Calculated properties

According to RPBE, interstitial B at the Σ5 (210)[001] symmetric tilt grain boundary in fcc Cu (one B atom per 0.14 nm² of boundary, pulled along its normal at 0 K with the lateral lattice held, 30-site bicrystal 3.6 Å across at its narrowest with boundaries 12 Å apart, strain counted from the clean bicrystal's length, tension positive) (remark: not fully relaxed) has a normal stress σn (ε = 26.25%) of 10.6 GPa and a normal stress σn (ε = 27%) of 11.4 GPa.